Calculations on an O atom (bonded to 1 Ga and 2 Zn; 2.99 Å from the defect) at an O vacancy holding one H (charge +1; as H on metal; the missing O was bonded to 3 Ga; nearest metals Ga at 1.8 Å, Ga at 1.9 Å, Ga at 2.8 Å, Ga at 3.5 Å and Ga at 3.7 Å) in amorphous gallium zinc oxide with an atomic Ga:Zn ratio of 2:1 with r2SCAN (remark: not checked against measurements; a learned potential made the glass; includes a lasting rearrangement of the glass; without the cell's charged background, about 0.2 eV higher per unit of positive charge; with the core hole its sign may differ) yield an initial-state O 1s binding-energy shift (relative to its element's mean in the defect-free film) of -0.48 eV and an initial-state O 1s binding-energy shift (relative to the same atom without the defect) of 0.04 eV.